Calculated properties

* ordered Ge₀.₅Si₀.₅O₂ (space group P2₁/c), (010) facet, 8.7 Å slab: rigid-ion Morse (force field) surface energy 1.89 J/m²
* WGeSi (space group I4mm), (110) facet, 6.9 Å slab: DFT (PBE) surface energy 1.91 J/m²
* FeTeS (space group Pmn2₁), (100) facet, 9.0 Å slab: DFT (PBEsol) (remark: doubtful) surface energy 1.21 J/m²
* ZrTi₂O (space group Cmmm), (100) facet, 4.7 Å slab: r2SCAN meta-GGA surface energy 1.91 J/m²
* rock-salt TaC (space group Fm-3m), (001) surface, 8.9 Å film: MACE-MPA-0 (machine-learned potential) surface energy 1.93 J/m²; vs observed: TaC (phase not stated): mean surface energy 1.29 J/m² (1373 K)
* Sn2SeTe (space group R-3m), (11-20) surface, 8.8 Å film: DFT (PBE) surface energy 0.19 J/m²
* NaBa₃N (space group P6₃/mmc), (112̄0) facet, 16.7 Å slab: r²SCAN+D3(BJ) (remark: doubtful: it includes the strain energy of another functional's geometry) surface energy 0.35 J/m²
* hexagonal WO₃ (space group P6/mmm), (112̄0) facet, 4.9 Å slab: PET-OMat-S (machine-learned potential) surface energy 1.85 J/m²
* rock-salt BaTe (space group Fm-3m), (110) surface, 9.8 Å film: DFT (PBEsol) surface energy 0.54 J/m²
* CsRbCu₂O₄ (space group Amm2), (010) facet, 7.6 Å slab: SevenNet-0 (machine-learned potential) surface energy 0.20 J/m²
* L12 ScPd₃, (111) facet, 4.6 Å slab: DFT (PBEsol) surface energy 1.70 J/m²
* CaMg₂Sb₂ (space group P3̄m1), (101̄1) facet, 17.7 Å slab: r2SCAN meta-GGA surface energy 0.83 J/m²
* ordered Zr₀.₅Ti₀.₅N (space group R3̄m), (112̄0) facet, 4.6 Å slab: CHGNet 0.3.0 (machine-learned potential) surface energy 1.45 J/m²
* rock-salt TiN (space group Fm-3m), (001) surface, 10.4 Å film: rev-vdW-DF2 (remark: doubtful: it includes the strain energy of another functional's geometry) surface energy 1.56 J/m²
* VCoSi (space group Pnma), (100) facet, 6.0 Å slab: DFT (PBE) surface energy 3.05 J/m²
* NbW (space group Cmmm), (010) facet, 9.0 Å slab: PET-MAD-S 1.6 (machine-learned potential) surface energy 2.81 J/m²
* Ga6P3Sb2As (space group C2), (100) surface, 18.4 Å film: DFT (PBE) surface energy 0.49 J/m²
* Al2CTe (space group R3m), (11-20) surface, 5.4 Å film: DFT (PBE) surface energy 0.67 J/m²
* CoAuIn₄ (space group R3̄m), (112̄0) facet, 4.5 Å slab: r2SCAN meta-GGA (remark: doubtful: it includes the strain energy of another functional's geometry) surface energy 0.84 J/m²
* Ti₄SiPd (space group P6̄m2), (112̄0) facet, 6.7 Å slab: DFT (PBE) surface energy 1.87 J/m²
* InAl₂N₂As (space group P3m1), (112̄0) facet, 8.7 Å slab: r²SCAN+D3(BJ) surface energy 0.74 J/m²
* Cd2P3I (space group C2/c), (001) surface, 7.4 Å film: DFT (PBEsol) surface energy 0.69 J/m²
* InBNSb (space group P3m1), (112̄0) facet, 3.6 Å slab: PET-OMAD-S (machine-learned potential) surface energy 0.36 J/m²
* VNiSi (space group F-43m), (110) surface, 7.8 Å film: DFT (PBE) surface energy 1.92 J/m²